First-principles data

Within r²SCAN, InPO4 (I4_1/amd) is found to have a net magnetization of 0.00 μB per atom. Within r²SCAN, Ti9S10 (Cm) is found to have a net magnetization of 0.00 μB per atom. AgSbO3 (C2/m) was studied in SCAN, where its density equals 6.47 g/cc. Within r²SCAN, NbTiInO5 (Pnma) (no spin) is found to have an average volume per atom of 14.3 A^3/atom. Within r²SCAN+rVV10, B8 BeTe is found to have a bulk modulus B of 71 GPa. Measurements on BeTe (F-43m) find a bulk modulus of 66.8 GPa. Bi2SnIn4Te (Cm) was studied in r²SCAN+rVV10, where its bulk modulus B equals 42 GPa. Li2Zn6Al15TaO32 (R-3m) was studied in r²SCAN, where its average volume per atom equals 9.6 A^3/atom. Li8NaSb3 (P-3m1) was studied in optB86b-vdW, where its ΔE_f equals -0.64 eV per atom.